Formula	Space group	Case	Functional	Remark	Work function [eV]
MgNi2Si2(100) surface	I4/mmm	d_slab = 5.7 Å	DFT (PBEsol)	-	4.52
Sc3Se	Cmcm	(001) surface, 4.2 Å film	DFT-LDA	-	3.15
LuZnSn2	-	slab cut parallel to the (100) plane, approximately 8 Å thick	r2SCAN meta-GGA	-	3.97
SrIrNiSb2	-	slab cut parallel to the (100) plane, approximately 11 Å thick, indexed in the ordered unit cell, with Rh on the outermost Ir sites	DFT (PBEsol)	-	3.96
Ag3CuAl2	-	slab cut parallel to the (110) plane, with a thickness of about 9 Å, orientation given in the ordered crystal's own axes	BEEF-vdW	-	4.63
TaSn2S4Se2	Cm	sheet, 1 layer	HSE06+D3(BJ)	doubtful	5.50
CaCuO2	Cmmm	(110) surface, 18.9 Å film	AM05	-	5.44
RuCoGaGe(110) surface	F-43m	d_slab = 8.3 Å	r2SCAN+rVV10	-	4.93
rock-salt GaTe	Fm-3m	(110) surface, 10.2 Å film	DFT-LDA	-	4.85
SrIrCoB2(100) surface	I-4m2	d_slab = 7.5 Å	DFT-LDA	-	4.30
MgPd6Ag5(010) surface	Cmmm	d_slab = 18.0 Å	DFT (PBEsol)	-	4.90
WIr	P4/mmm	(110) surface, 9.7 Å film	r2SCAN+SOC	-	4.82
Au3Sb2	Ibam	(010) surface, 11.3 Å film	r2SCAN meta-GGA	-	4.83
SnSeTe(001) surface	Pnma	d_slab = 8.8 Å	r2SCAN meta-GGA	-	4.78
Sc4Zr5	I4/mmm	(110) surface, 13.5 Å film	r2SCAN+D3(BJ)+SOC	-	3.13
Pt2CuZn(100) surface	I4/mmm	d_slab = 7.9 Å	r2SCAN meta-GGA	-	5.00